We ran r2SCAN meta-GGA on CaGd2Te4 (P2/m) and found that its density is 5.78 g/cm³, its energy above competing phases is 14 meV/atom and its cohesive energy is 4.46 eV/atom.
We ran r2SCAN meta-GGA on tetragonal Sc₂MoGe₂ (P4/mbm) (no spin) and found that its density is 6.15 g/cm³, its cohesive energy is 4.94 eV/atom and its states at Fermi level is 0.579 per eV per atom.
When monoclinic MnPtSb₆ (C2/m) is calculated with r2SCAN meta-GGA, the density is 7.64 g/cm³, the energy above competing phases is 47 meV/atom, the cohesive energy is 3.23 eV/atom and the states at Fermi level is 0.40 per eV per atom.
When Y3AlSe6 (Cmc21) is calculated with r2SCAN+rVV10, the density is 4.94 g/cm³, the energy above competing phases is 4 meV/atom and the cohesive energy is 5.18 eV/atom.
We ran r2SCAN meta-GGA on tetragonal ScHfRh₂ (I4/mmm) and found that its density is 10.54 g/cm³, its energy above competing phases is 22 meV/atom, its cohesive energy is 6.31 eV/atom and its states at Fermi level is 0.69 per eV per atom.
Measurements on ThSe2.5 (alloy, tetragonal) find a density of 8.34 g/cm³ (X-ray). When orthorhombic Th₂Se₅ (Pbcn) is calculated with r2SCAN+rVV10, the density is 8.35 g/cm³, the energy above competing phases is -31 meV/atom and the cohesive energy is 5.54 eV/atom.
We ran r2SCAN+rVV10 on orthorhombic CaNiIn₄ (Cmcm) and found that its density is 7.02 g/cm³, its energy above competing phases is 13 meV/atom, its cohesive energy is 3.34 eV/atom and its states at Fermi level is 0.33 per eV per atom.
When ZrPtSn (F-43m) is calculated with optB86b-vdW, the density is 10.40 g/cm³ and the energy above competing phases is -177 meV/atom.
When monoclinic NaCaBO₃ (Pc) is calculated with r2SCAN meta-GGA, the density is 2.82 g/cm³, the energy above competing phases is -18 meV/atom and the cohesive energy is 5.76 eV/atom.
We ran r2SCAN meta-GGA on orthorhombic ScHf₂Ga₃ (Imm2) and found that its density is 8.98 g/cm³, its energy above competing phases is 21 meV/atom, its cohesive energy is 4.82 eV/atom and its states at Fermi level is 0.62 per eV per atom.
When trigonal Ca₄Bi₂O₉ (P-3c1) is calculated with r2SCAN meta-GGA, the density is 5.53 g/cm³, the energy above competing phases is 7 meV/atom and the cohesive energy is 4.82 eV/atom.
We ran r2SCAN meta-GGA on orthorhombic ScFeAl (Amm2) and found that its density is 4.37 g/cm³, its energy above competing phases is 2 meV/atom, its cohesive energy is 4.46 eV/atom and its states at Fermi level is 0.40 per eV per atom.
When rhombohedral CdSn₂As₂ (R-3m) is calculated with r2SCAN+rVV10, the density is 6.63 g/cm³, the energy above competing phases is 178 meV/atom, the cohesive energy is 2.84 eV/atom and the states at Fermi level is 0.26 per eV per atom.
When monoclinic Sr₂GeO₄ (strontium orthogermanate) (P2₁/c) is calculated with r2SCAN+rVV10, the density is 5.03 g/cm³, the energy above competing phases is -54 meV/atom and the cohesive energy is 5.57 eV/atom.
We ran r2SCAN meta-GGA on Sc5GeS5 (C2/m) and found that its density is 3.48 g/cm³, its energy above competing phases is 6 meV/atom, its cohesive energy is 5.50 eV/atom and its states at Fermi level is 0.21 per eV per atom.
In the lab, ZnTe (F-43m) shows a cohesive energy of 2.25 eV per atom (298 K). In the lab, ZnTe (cubic, F-43m) shows a density of 5.72 g/cm³ (298 K). When wurtzite ZnTe (P63mc) is calculated with r2SCAN+rVV10, the density is 5.70 g/cm³, the energy above competing phases is 6 meV/atom and the cohesive energy is 2.62 eV/atom.
We ran r2SCAN+U on monoclinic Sr₂MnTaO₆ (C2/m) and found that its density is 6.73 g/cm³ and its energy above competing phases is -23 meV/atom.
When monoclinic Ba₂Ag₂HfSe₅ (C2/m) is calculated with r2SCAN+rVV10, the density is 6.71 g/cm³, the energy above competing phases is 30 meV/atom and the cohesive energy is 4.56 eV/atom.
We ran r2SCAN meta-GGA on Mg2CdZn2Te5 (C2) and found that its density is 4.84 g/cm³, its energy above competing phases is 11 meV/atom and its cohesive energy is 2.63 eV/atom.
We ran r2SCAN+rVV10 on tetragonal ZnSiBi₂ (P-4m2) and found that its density is 7.05 g/cm³, its energy above competing phases is 251 meV/atom, its cohesive energy is 2.65 eV/atom and its states at Fermi level is 0.10 per eV per atom.
When YZrGa3 (Cmcm) is calculated with r2SCAN meta-GGA, the density is 6.43 g/cm³, the energy above competing phases is 28 meV/atom, the cohesive energy is 4.39 eV/atom and the states at Fermi level is 0.39 per eV per atom.
When BiFeO4 (I41md) is calculated with r2SCAN+U, the density is 7.49 g/cm³ and the energy above competing phases is 43 meV/atom.
When TlAgCd2Se4 (Cm) is calculated with r2SCAN+rVV10, the density is 6.20 g/cm³, the energy above competing phases is 32 meV/atom and the cohesive energy is 2.81 eV/atom.
We ran r2SCAN+rVV10 on In2Pb3Bi2 (Pnnm) and found that its density is 9.87 g/cm³, its energy above competing phases is 116 meV/atom, its cohesive energy is 2.72 eV/atom and its states at Fermi level is 0.48 per eV per atom.
When Pd3B (Pnma) is measured, the density is 10.925 g/cm³ (X-ray). When Pd3B (Pnma) is calculated with r2SCAN meta-GGA, the density is 10.78 g/cm³, the energy above competing phases is -8 meV/atom, the cohesive energy is 4.89 eV/atom and the states at Fermi level is 0.36 per eV per atom.
We ran GGA-PBEsol on orthorhombic Ti₄SiN₂ (Cmcm) and found that its density is 4.96 g/cm³, its energy above competing phases is 49 meV/atom and its states at Fermi level is 0.51 per eV per atom.
When trigonal MnFeGa (P3m1) is calculated with r2SCAN meta-GGA, the density is 7.54 g/cm³, the energy above competing phases is 18 meV/atom, the cohesive energy is 3.73 eV/atom and the states at Fermi level is 0.25 per eV per atom.
When tetragonal Rb₂PdF₅ (P4/mmm) is calculated with r2SCAN meta-GGA, the density is 3.97 g/cm³ and the energy above competing phases is 0 meV/atom.
We ran r2SCAN meta-GGA on tetragonal CaYAlO₄ (CALYO) (I4mm) and found that its density is 4.67 g/cm³, its energy above competing phases is 16 meV/atom and its cohesive energy is 6.52 eV/atom.
When rhombohedral BaSrO₂ (R-3m) is calculated with r2SCAN meta-GGA, the density is 5.57 g/cm³, the energy above competing phases is 23 meV/atom and the cohesive energy is 5.22 eV/atom.
When L12 Zr₃In is calculated with r2SCAN meta-GGA, the density is 7.24 g/cm³, the energy above competing phases is -42 meV/atom, the cohesive energy is 5.16 eV/atom and the states at Fermi level is 0.70 per eV per atom.
We ran r2SCAN+D4 on ZnAl2GeN4 (I-42m) and found that its density is 4.78 g/cm³ and its energy above competing phases is 9 meV/atom.